Ti2IrSi2 (C2/m), (010) surface, 7.7 Å film; HSE; vacuum work function 4.6 eV
HfPd3 (0001) (R-3m), 11.5 Å thin film; DFT-LDA; vacuum work function 5.2 eV
Zr5NO2 (C2/c), (110) surface, 9.8 Å film; r²SCAN; vacuum work function 3.1 eV
CuGaAl (P4/nmm), (101) surface, 9.9 Å film; r²SCAN+D3(BJ); vacuum work function 4.3 eV
BaCuSn2 (001) (Cmcm), 6.9 Å thin film; MS-PBEl; vacuum work function 3.5 eV
YSc2Cu (110) (Cmcm), 12.7 Å thin film; mBEEF; vacuum work function 3.4 eV
FeCoSb4 (110) (P2/m), 5.6 Å thin film; DFT-LDA; vacuum work function 4.4 eV
HfSTe, bromine on the sulfur site in a sheet, 12.5% Br doping; r²SCAN; vacuum work function 4.6 eV
Hf3Si (111) (Pm-3m), 12.2 Å thin film; r²SCAN+SOC; vacuum work function 4.1 eV
HfNb2Ge, thin film exposing the (001) face, with a thickness of about 8 Å, orientation given in the ordered crystal's own axes; vdW-DF-C09; vacuum work function 3.9 eV
NbSe5, two-dimensional structure; r²SCAN (remark: doubtful); vacuum work function 4.4 eV
LaPdSn2 (100) (Cmcm), 9.0 Å thin film; r²SCAN; vacuum work function 3.7 eV
WSnS2Se2 (Cm), two-dimensional structure, 2L; rVV10 (remark: doubtful); vacuum work function 5.7 eV
InSiTe3, neutral In vacancy in a sheet, 30-atom cell; GGA-PBEsol (remark: doubtful); vacuum work function 5.4 eV
Ni2CuIn (100) (I4/mmm), 5.8 Å thin film; r²SCAN; vacuum work function 4.5 eV
HfTi2CrC4 (010) (C2/m), 6.1 Å thin film; GGA-PBEsol; vacuum work function 3.9 eV
Au9Sn (100) (C2/m), 18.6 Å thin film; HISS; vacuum work function 5.1 eV
Ca3Pd2As4 (001) (C2/m), 16.1 Å thin film; rMS-RPBEl; vacuum work function 4.0 eV
CoPdNi2 (110) (P4/mmm), 9.1 Å thin film; vdW-DF2; vacuum work function 5.3 eV
WCr2, thin film exposing the (001) face, thickness: approx. 13 Å; r²SCAN (remark: doubtful); vacuum work function 3.8 eV
Sc5Si2Te2, thin film exposing the (001) face, with a thickness of about 11 Å, orientation given in the ordered crystal's own axes; HSE; vacuum work function 2.8 eV
Au6GeBi2 (P-3m1), (0001) surface, 17.4 Å film; SCAN+rVV10; vacuum work function 4.9 eV
TiMo2 (P-3m1), (10-10) surface, 7.6 Å film; GGA-PBEsol; vacuum work function 4.1 eV
ZrNi5Al4 (110) (P4/mmm), 6.1 Å thin film; N12; vacuum work function 4.1 eV